compound & symmetry & system & method & result \\
\hline
ordered SnTa0.5Nb0.5Se2 & P-6m2 & 119Sn Mössbauer spectrum & r2SCAN & Sn isomer shift δ (vs. CaSnO3 or SnO2) 3.13 mm/s; Sn Mössbauer ΔEQ -1.17 mm/s; Vzz at the Sn nucleus 14.1 ×10²¹ V/m²; asymmetry parameter η of the Sn EFG tensor 0.00 \\
MnZrSnO6 & P42nm & 119Sn Mössbauer spectrum & r2SCAN & Sn isomer shift δ (vs. CaSnO3 or SnO2) 0.10 mm/s; Sn Mössbauer ΔEQ 0.41 mm/s; Vzz at the Sn nucleus -4.46 ×10²¹ V/m²; asymmetry parameter η of the Sn EFG tensor 0.86 \\
Zr4Co2In3Sn2 & P2/m & 119Sn Mössbauer spectrum & r2SCAN & Sn isomer shift δ (vs. CaSnO3 or SnO2) 1.85 mm/s; Sn Mössbauer ΔEQ 1.09 mm/s; Vzz at the Sn nucleus -12.7 ×10²¹ V/m²; asymmetry parameter η of the Sn EFG tensor 0.49 \\
LaGaSn & Cc & 119Sn Mössbauer spectrum & r2SCAN & Sn isomer shift δ (vs. CaSnO3 or SnO2) 1.79 mm/s; Sn Mössbauer ΔEQ 0.87 mm/s; Vzz at the Sn nucleus -10.3 ×10²¹ V/m²; asymmetry parameter η of the Sn EFG tensor 0.36 \\
LiZrCoSn & F-43m & 119Sn Mössbauer spectrum & r2SCAN & Sn isomer shift δ (vs. CaSnO3 or SnO2) 1.36 mm/s; Sn Mössbauer ΔEQ 0.00 mm/s \\
La2Au15Sn2 & R-3m & 119Sn Mössbauer spectrum & r2SCAN & Sn isomer shift δ (vs. CaSnO3 or SnO2) 2.39 mm/s; Sn Mössbauer ΔEQ 1.45 mm/s; Vzz at the Sn nucleus -17.4 ×10²¹ V/m²; asymmetry parameter η of the Sn EFG tensor 0.00 \\
V5GaSn2 & I4/mcm & 119Sn Mössbauer spectrum & r2SCAN & Sn isomer shift δ (vs. CaSnO3 or SnO2) 1.61 mm/s; Sn Mössbauer ΔEQ -0.88 mm/s; Vzz at the Sn nucleus 10.6 ×10²¹ V/m²; asymmetry parameter η of the Sn EFG tensor 0.23 \\
Tl2Zr2SnSe6 & C2/m & 119Sn Mössbauer spectrum & r2SCAN+rVV10 & Sn isomer shift δ (vs. CaSnO3 or SnO2) 3.69 mm/s; Sn Mössbauer ΔEQ 0.19 mm/s; Vzz at the Sn nucleus -2.24 ×10²¹ V/m²; asymmetry parameter η of the Sn EFG tensor 0.06 \\